| Formula | Space group | Case | Theory | Remark | Result |
|---|---|---|---|---|---|
| B2 RuAl | Pm-3m | Re on Al's site | RPBE | not checked against measurements | isotropic principal value of the elastic dipole (positive if it expands the crystal) 2.5 eV |
| diamond cubic Si | Fd-3m | interstitial Cr, in its lowest form at each charge | DD-r²SCAN | - | isotropic principal value of the elastic dipole (positive if it expands the crystal) (charge +1, Fermi level at the valence band top) 5.1 eV |
| periclase (MgO) | - | gallium at an interstitial site, ground-state configuration along the migration path | r²SCAN | a rival form or path lies close; not checked against measurements | isotropic principal value of the elastic dipole (positive if it expands the crystal) (charge +3, Fermi level at the valence band top) 31.7 eV |
| zinc-blende Si0.5Ge0.5 | F-43m | cobalt substitutional on silicon, ordered alloy, ground-state structure in each charge state | HSE06 | not checked against measurements | isotropic principal value of the elastic dipole (positive if it expands the crystal) (charge -2, Fermi level at the valence band top) 1.3 eV |
| zinc-blende BN | - | vanadium substitutional on boron, global-minimum configuration found for each charge state | DD-r²SCAN | not checked against measurements | isotropic principal value of the elastic dipole (positive if it expands the crystal) (charge 0) 28.1 eV |
| bcc Ta | - | vanadium on a lattice site | r²SCAN | the same calculation in PBEsol missed its lab check | isotropic principal value of the elastic dipole (positive if it expands the crystal) -4.1 eV |
| zinc-blende GaAs | - | zinc at an interstitial site, ground-state configuration along the migration path | PBEsol | the same calculation in r2SCAN missed its lab check | isotropic principal value of the elastic dipole (positive if it expands the crystal) (charge +2, Fermi level at the valence band top) 8.1 eV |
| Co | Fm-3m | Si on Co's site | PBEsol | the same calculation in RPBE missed its lab check | isotropic principal value of the elastic dipole (positive if it expands the crystal) -1.0 eV |